Q: What does HSE give for a F–Ga defect pair (FC–GaSi) in 4H-silicon carbide (4H polytype, charge +1, spin 1/2, on the hexagonal site of Si and the quasi-cubic site of C, about C1 symmetry, nucleus: Si with 3 C at 1.85 to 1.86 Å, with the most spin) (remark: this charge is never the stable one; the isotropic part lacks core polarization)?
A: The isotropic HFCC of ²⁹Si is -253 MHz and the axial spin-dipolar term b of the ²⁹Si A-tensor (A∥ = a_iso + 2b) is -55.6 MHz.